Calculated properties

1. NbW4Mo in P-1, No. 2: r2SCAN+SOC calculated band gap 0.00 eV
2. Ba2SrS3 in P-3m1, No. 164: B1WC calculated band gap 3.15 eV
3. InAl3P4 in Pm: PBE0@PBE calculated band gap 2.99 eV
4. Sc4PAs3 in Cmmm, No. 65, +3% [010] uniaxial strain, lateral dimensions fixed: r2SCAN+SOC calculated band gap 0.00 eV
5. AgPbSeF in P4/nmm, No. 129: RS-DDH calculated band gap 1.92 eV
6. Sr2Ca2Bi2S in I4/mmm, No. 139, -4.5% [001] uniaxial strain, lateral dimensions fixed: GGA-PBEsol calculated band gap 0.35 eV
7. TiAgAl6 in P4/mmm, No. 123, same cell size and shape as TiCuAl6: LDA calculated band gap 0.00 eV
8. Cu2Al3 in P-3m1, No. 164, [11-20]–[0001] shear strain: +3.6%: HSE calculated band gap 0.00 eV
9. AuCuAsO4 in I-4, No. 82: HSE (remark: doubtful: a missing or small moment may come from starting with too little spin, or none) calculated band gap 0.00 eV
10. InGaO2 in R-3m: HSE calculated band gap 0.00 eV
11. TiW in P4/nmm, No. 129: HSE12s calculated band gap 0.00 eV
12. K2TaBiO6 in Fm-3m, No. 225: r²SCAN (remark: doubtful) calculated band gap 1.03 eV
13. MnFe2ZnN in P4/mmm, No. 123, (110)-plane biaxial strain: +2%: PBEsol+SOC calculated band gap 0.00 eV
14. CsKBrI in R3m, No. 160, -1% [0001] uniaxial strain: SCAN+rVV10 calculated band gap 4.33 eV
15. In2Al4N5P in P3m1, No. 156: HSE calculated band gap 0.00 eV
16. Y3Cu2Ag in P4/mmm, on the lattice of Y3Au2Ag: HSE calculated band gap 0.00 eV